Calculated properties

| Compound | Case | Theory | Remark | Apparent barrier along the proposed path, referenced to the gas-phase reactant [eV] |
|---|---|---|---|---|
| reaction Ru(dmbd)(CO)3* → Ru(dmbd)(CO)2* + CO* on Ru(10-15) precovered with 5.9 NH per nm² | 1.69 nm² cell, dmbd: 2,3-dimethylbutadiene | rev-vdW-DF2 | this method missed its lab check on clean surfaces' barriers; the barrier may be far too high, as the path may not begin at the reactant's lowest pose; the layer rearranges into a higher form than its reference, and a lower one may exist; the search may have missed a lower arrangement of the layer; the barrier may be far too high, as the top wasn't joined to the reactant; no saddle, as the path falls straight to the products | -2.48 |
| hydrogen loss from adsorbed SiH3Cl (SiH3Cl* → SiH2Cl* + H*) on the Si-terminated C54-TiSi2(111) slab carrying 3.7 preadsorbed N(CH3)2/nm² | slab area 1.36 × 10⁻¹⁴ cm² per cell | r2SCAN+rVV10//rev-vdW-DF2 | the same calculation in rev-vdW-DF2 missed its lab check on clean surfaces' barriers; any barrier to entering the layer is left out; no saddle, as the path falls straight to the products | -0.24 |